We ran PBE on GdCuOSe (P4/nmm) and found that its magnetization M is 0.00 μB/atom.

We ran r2SCAN+rVV10 on tetragonal KAgI2 (I-42d) and found that its V/N is 37.1 Å³ per atom.